crystal  symmetry  case  functional  result
KGe3As3  Pnma  -  derived from HSE06, and from the study of doping limits (r²SCAN, against HSE06's band edges)  energy difference between the n-type and p-type doping limits 0.57 eV
Ga27As26N  P1  neutral Ga vacancy defect (Vac_Ga), Ga-rich  r2SCAN  defect formation enthalpy ΔH_f 3.40 eV
Ag2In2GeSe6  Cc  -  r2SCAN  electronic part of the relative permittivity at the r²SCAN level 7.07
Cd2ZnTe2Se  Cc  -  r²SCAN+rVV10  bulk modulus K 49 GPa